| formula | space group | system | functional | remark | result |
|---|---|---|---|---|---|
| ordered Ge0.25Si0.75 | #115 | I incorporated on the Ge sublattice (IGe), ordered phase of the alloy | DFT-HSE06 | a charge may not be stable; this method missed its lab check on levels | zero-phonon transition energy for electron capture by the q = +2 defect 0.64 eV; Franck–Condon relaxation energy on electron trapping by the +2 charge state 0.04 eV; peak emission energy Eem for electron capture at charge +2 (if radiative) 0.60 eV; emission FWHM at room temperature for electron capture in charge state +2 0.11 eV |
| rhombohedral BaTiO3 | - | Cu incorporated on the Ti sublattice (CuTi) | r2SCAN with HSE06 band edges | this method missed its lab check on levels | zero-phonon transition energy for electron capture by the q = -1 defect 2.37 eV; Franck–Condon relaxation energy on electron trapping by the -1 charge state 0.80 eV; mean phonon energy ħω for electron capture at q = -1 74 meV; lower bound to the Huang-Rhys S factor for electron capture at a centre in charge state -1 10.8; configuration-coordinate crossing-point barrier for electron capture by the -1 charge state 0.76 eV; emission FWHM at room temperature for electron capture in charge state -1 0.61 eV |
| ZnInGaO4 | #160 | K incorporated on the In sublattice (KIn) | DFT-HSE06 | may be too deep | zero-phonon transition energy for electron capture by the q = -1 defect 2.05 eV; Franck–Condon relaxation energy on electron trapping by the -1 charge state 1.05 eV; mean phonon energy ħω for electron capture at q = -1 43 meV; lower bound to the Huang-Rhys S factor for electron capture at a centre in charge state -1 24.5; configuration-coordinate crossing-point barrier for electron capture by the -1 charge state 0.24 eV; peak emission energy Eem for electron capture at charge -1 (if radiative) 1.00 eV |
| diamond (C) | - | Fe substitutional (FeC) | DFT-HSE06 | this method missed its lab check on levels | E_ZPL (hole capture, initial charge -1) 3.99 eV; lattice relaxation energy for hole capture by the -1 charge state 0.31 eV; mean phonon energy Eph for capture of a hole by the -1 charge state 96 meV; HR factor S, lower limit (h⁺ capture, charge state -1) 3.3; ΔEb (classical, nonradiative hole capture, q = -1) 10.82 eV; Eem (radiative h⁺ capture, initial charge -1) 3.68 eV |
| rutile TiO2 | P42/mnm | interstitial Al | r2SCAN with HSE06 band edges + a polaron self-interaction correction | a lower state may be missing | E_ZPL (hole capture, initial charge +2) 3.21 eV; lattice relaxation energy for hole capture by the +2 charge state 0.70 eV; mean phonon energy Eph for capture of a hole by the +2 charge state 81 meV; HR factor S, lower limit (h⁺ capture, charge state +2) 8.5; ΔEb (classical, nonradiative hole capture, q = +2) 2.27 eV; PL FWHM (300 K, hole capture, initial charge +2) 0.58 eV |
| bixbyite In2O3 | Ia-3 | Ag on In's site, on the 24d site with 6 O neighbours at a mean 2.19 Å | DFT-HSE06 | - | zero-phonon transition energy for electron capture by the q = +1 defect 1.87 eV; Franck–Condon relaxation energy on electron trapping by the +1 charge state 0.80 eV; mean phonon energy ħω for electron capture at q = +1 51 meV; lower bound to the Huang-Rhys S factor for electron capture at a centre in charge state +1 15.7; configuration-coordinate crossing-point barrier for electron capture by the +1 charge state 0.36 eV; peak emission energy Eem for electron capture at charge +1 (if radiative) 1.07 eV |
| 2H-WS2 | #194 | Ru incorporated on the W sublattice (RuW) | DFT-HSE06 | - | zero-phonon transition energy for electron capture by the q = +1 defect 1.28 eV; Franck–Condon relaxation energy on electron trapping by the +1 charge state 0.20 eV; mean phonon energy ħω for electron capture at q = +1 21 meV; lower bound to the Huang-Rhys S factor for electron capture at a centre in charge state +1 9.7; configuration-coordinate crossing-point barrier for electron capture by the +1 charge state 1.47 eV; peak emission energy Eem for electron capture at charge +1 (if radiative) 1.08 eV |
| diamond cubic Si | Fd-3m | I on Si's site | DFT-HSE06 | - | zero-phonon transition energy for electron capture by the q = +2 defect 0.74 eV; Franck–Condon relaxation energy on electron trapping by the +2 charge state 0.05 eV; peak emission energy Eem for electron capture at charge +2 (if radiative) 0.69 eV; emission FWHM at room temperature for electron capture in charge state +2 0.11 eV |
| 3C-SiC | - | Zn incorporated on the Si sublattice (ZnSi) | DFT-HSE06 | a charge may not be stable | E_ZPL (hole capture, initial charge -2) 1.34 eV; lattice relaxation energy for hole capture by the -2 charge state 0.31 eV; mean phonon energy Eph for capture of a hole by the -2 charge state 66 meV; HR factor S, lower limit (h⁺ capture, charge state -2) 4.7; ΔEb (classical, nonradiative hole capture, q = -2) 0.87 eV; Eem (radiative h⁺ capture, initial charge -2) 1.03 eV |
| rutile MgF2 | #136 | P incorporated on the Mg sublattice (PMg) | DD-RSH-CAM | - | E_ZPL (hole capture, initial charge 0) 9.98 eV; lattice relaxation energy for hole capture by the 0 charge state 4.15 eV; mean phonon energy Eph for capture of a hole by the 0 charge state 37 meV; HR factor S, lower limit (h⁺ capture, charge state 0) 110.9; ΔEb (classical, nonradiative hole capture, q = 0) 2.04 eV; Eem (radiative h⁺ capture, initial charge 0) 5.82 eV |
| monoclinic Ga2O3 | - | Mg incorporated on the Ga sublattice (MgGa), Wyckoff letter i, multiplicity 4, bonded to 6 O, mean bond length 2.00 Å | DD-RSH-CAM | a lower state may be missing; this method missed its lab check on levels | zero-phonon transition energy for electron capture by the q = 0 defect 3.60 eV; Franck–Condon relaxation energy on electron trapping by the 0 charge state 1.52 eV; mean phonon energy ħω for electron capture at q = 0 53 meV; lower bound to the Huang-Rhys S factor for electron capture at a centre in charge state 0 28.7; configuration-coordinate crossing-point barrier for electron capture by the 0 charge state 0.71 eV; peak emission energy Eem for electron capture at charge 0 (if radiative) 2.08 eV |
| α-Al2O3 | - | Ba incorporated on the Al sublattice (BaAl) | DD-RSH-CAM | a lower state may be missing; this method missed its lab check on levels | zero-phonon transition energy for electron capture by the q = 0 defect 7.07 eV; Franck–Condon relaxation energy on electron trapping by the 0 charge state 1.41 eV; mean phonon energy ħω for electron capture at q = 0 90 meV; lower bound to the Huang-Rhys S factor for electron capture at a centre in charge state 0 15.7; configuration-coordinate crossing-point barrier for electron capture by the 0 charge state 5.65 eV; peak emission energy Eem for electron capture at charge 0 (if radiative) 5.65 eV |